Computed values

crystal & space group & method & remark & theoretical band gap [eV] \\
\hline
AgLaCaS₃ & Pnma & HSE06 & - & 2.63 \\
Hf₂ON₂ & P1 & HSE06 & - & 3.19 \\
ThCeLi₂Se₄ & P2/m & HSE06 & - & 0.00 \\
LaAl3AmO7 & P21 & HSE06 & - & 1.22 \\
LiKICl & P3m1 & HSE06 & - & 5.57 \\
PaScMnO₆ & P312 & HSE06 & - & 3.62 \\
V₃CrSe₆ & R3 & HSE06 & - & 0.14 \\
C5H7N3OS2 & P-1 & HSE06 & - & 3.74 \\
Ga₂Sr₃GeSi & Imm2 & HSE06 & - & 0.00 \\
TaSrF₇ & P2₁/m & GW (G0W0 from r2SCAN) & - & 10.09 \\
CeIBr & P6₃/mmc & HSE06 & - & 0.00 \\
PdLa₄Ge₃ & Pmm2 & HSE06 & - & 0.00 \\
GdSBr & P21/c & HSE06 & - & 3.56 \\
ordered PdGa₀.₅Al₀.₅ & P2₁ & r²SCAN & - & 0.00 \\
CrH₂Cl₆ & C2/c & r2SCAN+U+rVV10 & - & 0.15 \\
AuLaBaSe₃ & Cmcm & HSE06 & - & 2.11 \\
OsOCl₂ & Immm & HSE06 & - & 1.84 \\
Ga₃CuNb₂ & P6₃/mmc & r²SCAN & - & 0.00 \\
NbNd₃O₇ & Cmcm & HSE06 & 4f levels left out & 4.28 \\
Ag₅Pd₆Mn & Cmmm & r²SCAN & - & 0.00 \\
Y₂CuS₂O₁₄Te₂ & P-1 & HSE06 & - & 4.35 \\
AuCa₂Si₃ & Fmmm & r²SCAN & - & 0.00 \\
FrK2PdF5 & P4/mbm & HSE06 & - & 4.61 \\
Sc2BrCl2 & C2/m & HSE06 & - & 1.13 \\